Computed values

According to r²SCAN+U, the (001) surface of Ag3FeO8V2 (C2/c, no. 15) (against: water) has a semilocal ionisation energy of 5.83 eV and a semilocal electron affinity of 4.04 eV.